According to ωB97X-D3(BJ), the transition state of the gas-phase protolysis MoCp2Cl2 + HI → MoCpCl2I + CpH (elementary reaction 1 of 2 in the spin-singlet route) has a hydrogen–carbon distance for the bond that the reaction forms of 1.36 Å and a Mayer bond order of the new H–C bond made by the reaction of 0.43.
According to ωB97X-D3(BJ), the Ta(CH3)3Cl2···PH3 precursor complex on the gas-phase protolysis pathway to Ta(CH3)2(PH2)Cl2 + CH4 (spin multiplicity 1) has a hydrogen–carbon distance for the bond that the reaction forms of 2.95 Å and a Mayer bond order of the new H–C bond made by the reaction of 0.00.
At the ωB97X-D3(BJ) level, the first-order saddle point on the gas-phase protolysis pathway from Mo(CH2CHCH2)4 + CH3OH to Mo(CH2CHCH2)3(CH3O) + CH3CHCH2 (singlet-state reaction) shows a r_H–C (forming bond) of 1.33 Å and a H–C Mayer bond order (forming bond) of 0.60.
At the ωB97X-D3(BJ) level, the reactant complex of the gas-phase protolysis Al(C2H5)3 + CH3CH2OH → Al(CH3CH2O)(C2H5)2 + C2H6 (singlet) shows a hydrogen–carbon distance for the bond that the reaction forms of 2.94 Å and a Mayer bond order of the new H–C bond made by the reaction of 0.00.
According to ωB97X-D3(BJ), the first-order saddle point on the gas-phase protolysis pathway from Ga(CH3)3 + HBr to Ga(CH3)2Br + CH4 (singlet-state reaction) has a r_H–C (forming bond) of 1.62 Å and a H–C Mayer bond order (forming bond) of 0.24.
At the ωB97X-D3(BJ) level, the product complex of the gas-phase silylation Sc(Me-amd)Cp2 + SiH4 → Sc(Me-amd)(SiH3)Cp + CpH (singlet; Me-amd: N,N'-dimethylacetamidinate) shows a hydrogen–carbon distance for the bond that the reaction forms of 1.11 Å and a Mayer bond order of the new H–C bond made by the reaction of 0.90.
According to ωB97X-D3(BJ), the first-order saddle point on the gas-phase protolysis pathway from SiCl(CH3)(NH2)2 + NH3 to SiCl(NH2)3 + CH4 (singlet-state reaction) has a r_H–C (forming bond) of 1.47 Å and a H–C Mayer bond order (forming bond) of 0.39.
According to ωB97X-D3(BJ), the transition state of the gas-phase protolysis NiCp(NO) + HCOOH → Ni(HCOO)(NO) + CpH (singlet-state reaction) (remark: spin-contaminated) has a r_H–C (forming bond) of 1.34 Å and a H–C Mayer bond order (forming bond) of 0.54.
According to ωB97X-D3(BJ), the first-order saddle point on the gas-phase protolysis pathway from Rh(CH2CHCH2)(CO)2 + PH3 to Rh(PH2)(CO)2 + CH3CHCH2 (elementary reaction 1 of 2 in the spin-singlet route) has a hydrogen–carbon distance for the bond that the reaction forms of 2.63 Å and a Mayer bond order of the new H–C bond made by the reaction of 0.00.
According to ωB97X-D3(BJ), the reactant complex of the gas-phase protolysis Rh(EtCp)(cod) + HCOOH → Rh(HCOO)(cod) + EtCpH (singlet; EtCpH: 1-ethylcyclopentadiene, cod: 1,5-cyclooctadiene) has a hydrogen–carbon distance for the bond that the reaction forms of 2.60 Å and a Mayer bond order of the new H–C bond made by the reaction of 0.03.
According to ωB97X-D3(BJ), the transition state of the gas-phase protolysis Al(CH3CH(CH3)O)(CH3)I + HI → Al(CH3CH(CH3)O)I2 + CH4 (singlet-state reaction) has a r_H–C (forming bond) of 1.67 Å and a H–C Mayer bond order (forming bond) of 0.18.
According to ωB97X-D3(BJ), the product complex of the gas-phase protolysis WH2Cp2 + CH3SH → WH2(CH3S)Cp + CpH (spin multiplicity 1) has a hydrogen–carbon distance for the bond that the reaction forms of 1.10 Å and a Mayer bond order of the new H–C bond made by the reaction of 0.95.
According to ωB97X-D3(BJ), the transition state of the gas-phase protolysis Si(CH3)3(N(CH3)2) + PH3 → CH3N(CH3)Si(CH3)2PH2 + CH4 (singlet-state reaction) has a r_H–C (forming bond) of 1.30 Å and a H–C Mayer bond order (forming bond) of 0.47.
At the ωB97X-D3(BJ) level, the first-order saddle point on the gas-phase protolysis pathway from BH(CH3)2 + H2 to BH2CH3 + CH4 (singlet-state reaction) shows a r_H–C (forming bond) of 1.43 Å and a H–C Mayer bond order (forming bond) of 0.32.
According to ωB97X-D3(BJ), the transition state of the gas-phase protolysis WH2Cp2 + CH3C(O)OH → WH2(CH3C(O)O)Cp + CpH (singlet path) has a r_H–C (forming bond) of 1.13 Å and a H–C Mayer bond order (forming bond) of 0.83.
According to ωB97X-D3(BJ), the transition state of the gas-phase protolysis Pt(CH3)CpF2 + HF → PtCpF3 + CH4 (singlet-state reaction) has a r_H–C (forming bond) of 1.16 Å and a H–C Mayer bond order (forming bond) of 0.76.
At the ωB97X-D3(BJ) level, the reactant complex of the gas-phase protolysis ScCp3 + CH3OH → Sc(CH3O)Cp2 + CpH (singlet) shows a hydrogen–carbon distance for the bond that the reaction forms of 1.96 Å and a Mayer bond order of the new H–C bond made by the reaction of 0.15.
According to ωB97X-D3(BJ), an intermediate of the gas-phase silylation Rh(EtCp)(cod) + SiH4 → Rh(SiH3)(cod) + EtCpH (singlet, whose only reacting bonds are the old Rh-C and the new Rh-Si; EtCpH: 1-ethylcyclopentadiene, cod: 1,5-cyclooctadiene) has a hydrogen–carbon distance for the bond that the reaction forms of 2.85 Å and a Mayer bond order of the new H–C bond made by the reaction of 0.05.